Simulation summary

r²SCAN molecular dynamics gives the recoil ejection of F from the surface of initially bare Al(100), then modified (added F: 9.4 per nm²) (kick along the outward normal to the F atom, which has 1 F-Al bond to the surface and is outermost, 1.27 nm² cell at 0 K, one trajectory after a recoil of 8.417 eV) a gain in potential energy (at 6.05 fs) of 1.70 eV, a gain in potential energy (at 13.16 fs) of 3.65 eV, a gain in potential energy (at 20.34 fs) of 4.91 eV, a gain in potential energy (at 31.04 fs) of 6.02 eV and a gain in potential energy (at 44.13 fs) of 6.52 eV.